{"formula": "NbMo3C2N2", "sg": "P3m1", "case": "-1.6% uniaxial strain along [11-20]", "xc": "MACE-MPA-0 (machine-learned potential)", "volume [Å³/atom]": 10}
{"formula": "B₆P", "sg": "R-3m, #166", "case": "under 4.5 GPa", "xc": "MACE-MPA-0 (machine-learned potential)", "volume [Å³/atom]": 9}